Task: estimate the HSE06 on r2SCAN geometries result for a Zn atom (neighbours O at 1.92, 1.96 and 1.99 Å; H at 2.11 Å; nearest metal In at 2.79 Å; 2.11 Å from the defect) at an O vacancy holding one H (charge 0; as H on metal; the missing O was bonded to 1 In and 3 Zn; nearest metals In at 1.6 Å, Zn at 2.2 Å, Zn at 2.3 Å, Zn at 3.0 Å and In at 3.2 Å) in InGaZnO$_{4}$ in the amorphous state (remark: not checked against measurements; a learned potential made the glass; it may ionize in a larger cell; the isotropic part lacks core polarization; this form is never the stable one in HSE06).
Answer: ⁶⁷Zn Fermi contact coupling constant 133 MHz, smallest-magnitude principal component of the zinc-67 hyperfine interaction 124 MHz, principal ⁶⁷Zn hyperfine coupling constant of intermediate magnitude 128 MHz and ⁶⁷Zn HFC tensor principal value of greatest magnitude 146 MHz